We ran HSE06 on a Ga dangling bond back-bonded to three N atoms near the interface of Si3N4 on the polar faces of GaN (0.6 Å into the GaN from interface 1, the Ga face, (0001), of GaN against Si3N4, total charge 0, reaction: among the atoms of Ga-H + HF, a step that breaks Ga-H, Ga-F, Si-F and N-H and forms Ga-F and H-H) (remark: one path at one site in one model; a more direct path may be much lower; not checked against measurements) and found that its ΔE_TS relative to a lone neutral passivated DB and HF gas is 0.99 eV.
We ran ωB97M-V/SMD//B3LYP-D4 with no outer waters on H2S2O3 dissolved in water (singlet, protonated at S and sulfuryl O; ligand, in any protonation state: thiosulfate) and found that its highest occupied MO energy is -10.627 eV, its orbital energy of the possibly diffuse LUMO is 0.375 eV, its solvation energy ΔE_solv in implicit solvent is -46.6 kJ mol⁻¹ and its magnitude of the dipole moment is 5.45 D.
When an O atom (of a hydroxyl; neighbours In at 2.11 Å (which has 6 O), Zn at 2.17 Å (5 O), In at 2.27 Å (6 O); H at 1.003 Å; 1.0 Å from the defect) at interstitial H (charge -1; as a hydroxyl; nearest metals In at 2.6 Å, In at 2.8 Å, Zn at 2.8 Å, In at 2.9 Å and Zn at 3.0 Å) in amorphous In-Ga-Zn-O (In:Ga:Zn = 4:2:3) is calculated with HSE06 ΔSCF on r2SCAN geometries (remark: a learned potential made the glass; it may ionize in a larger cell; metals trap two of the electrons, and in HSE06 such forms are almost never as stable as charge +1; without the cell's charged background, about 0.2 eV higher per unit of positive charge), the E_B(O 1s) − ⟨E_B(O 1s, defect-free film)⟩ is 0.52 eV.
When the nitrogen-on-oxygen substitutional defect in amorphous indium-gallium-zinc oxide (In:Ga:Zn molar ratio of 3:1:1) (charge -1, as a nitride ion, with N bonded to Ga at 2.00 Å, In at 2.13 Å, In at 2.15 Å, In at 2.15 Å) is calculated with r2SCAN (remark: a learned potential made the glass), the highest defect-mode frequency in the harmonic, fixed-host approximation is 654 cm⁻¹ and the atoms-in-molecules (AIM) charge on that nitrogen atom is -1.55 e.
We ran HSE06 on B on Si's site next to F on O's site in α-quartz SiO2 (space group P3221) (charge -1, spin 1/2, about C1 symmetry, nucleus: F with 1 B at 1.48 Å, part of the defect, 2.1 Å from the atom with the most spin) (remark: this charge is never the stable one; in a test radical the isotropic part was over 25% off the all-electron value) and found that its ¹⁹F principal hyperfine coupling constant (smallest in magnitude) is 908 MHz, its ¹⁹F hyperfine A-tensor eigenvalue with the second-largest absolute value is 909 MHz, its largest-magnitude principal value of the ¹⁹F hyperfine tensor is 1269 MHz and its core contribution to the ¹⁹F Fermi-contact hyperfine coupling is -63.6 MHz.
We ran PBE0-D3(BJ) on r2SCAN+rVV10 geometries on the reaction Si-CH3 + H2O → Si-OH + CH4 of one molecule with one Si-CH3 bond in porous organosilicate glass (SiCOH) with a CH3:Si ratio of 2:3 (Si27C18O45H54 model) (at one 1.84 Å bond picked for a low transition state, with the attacked Si bonded to 3 O and 1 C, and the leaving C to 3 H and 1 Si at angles of 110°, 111° and 111° to the bond) (remark: not checked against measurements; the glass is a bond-switching model; includes a lasting rearrangement of the glass) and found that its pre-reaction complex (PRC) formation energy from the free gas molecule and the empty glass host is -0.30 eV.
When the (212) twin boundary in β-Sn is calculated with r2SCAN (remark: not checked against measurements), the ideal brittle fracture energy of the perfect lattice on the GB planes is 0.99 J m-2.
We ran HSE06 on r2SCAN geometries on silicon on the arsenic sublattice at the Ga-core 30° Shockley partial dislocation in AsGa (space group F-43m, no. 216) (Burgers vector 1/6⟨112⟩, line along ⟨110⟩, glide plane (111), core structure: glide set, with its core atoms paired along the line, one defect per 16.0 Å of line) (remark: the same calculation in r2SCAN missed its lab check in Si; includes the potential of a charged line, which depends on the cell) and found that its binding energy to the dislocation (positive = attractive) at a Fermi level 0.42 eV above the VBM is 0.55 eV and its binding energy to the dislocation (positive = attractive) at a Fermi level 1.27 eV above the VBM is 0.02 eV.
When the gas-phase reaction Mg(SH)2 → Mg(SH) + SH is calculated with PBE0-D3(BJ), the interatomic distance from magnesium to the sulfur atom of the leaving ligand in the reactant is 2.284 Å, the summed Wiberg-Mayer bond order to the departing ligand is 0.49, the relaxed bond force constant k_relaxed for the bond that dissociates is 166 N/m, the sum of Bader atomic charges over the leaving ligand in the reactant is -0.80 e and the vertical electronic dissociation energy (unrelaxed fragments) is 343 kJ mol⁻¹.
We ran ωB97M-V//PBE0-D3(BJ) on the gas-phase reaction Pt(MeCp)Me3 + HF → Pt(MeCp)Me2F + CH4 (remark: not checked against measurements; the barrier from the reactants' complex may be much higher) and found that its single-step enthalpy barrier at 298 K from separated reactants is 151.4 kJ mol⁻¹, its ΔG‡ (298 K, 1 bar), one step, relative to separated reactants is 194 kJ mol⁻¹, its ΔG‡ (500 K, 1 bar), one step, relative to separated reactants is 223 kJ mol⁻¹ and its ΔG‡ (700 K, 1 bar), one step, relative to separated reactants is 253 kJ mol⁻¹.
We ran r2SCAN+rVV10//rev-vdW-DF2 on the reaction CpH* → (Cp)* + H* on Si-terminated TiSi(210) (axes b < c < a) (remark: not checked against measurements) and found that its reaction energy with each species adsorbed separately is -0.67 eV.
We ran LAK on r2SCAN geometries on a Ga atom (bonded to 4 O; 2.80 Å from the defect) at interstitial H (charge -1; as a hydroxyl; nearest metals In at 2.6 Å, In at 2.6 Å, In at 2.7 Å, Ga at 2.8 Å and In at 2.8 Å) in amorphous In-Ga-Zn-O (In:Ga:Zn = 2:2:1) (remark: such values missed their lab check; a learned potential made the glass; it may ionize in a larger cell; metals trap two of the electrons, and in HSE06 such forms are almost never as stable as charge +1) and found that its ⁷¹Ga quadrupole coupling constant (C_Q) is -14.2 MHz.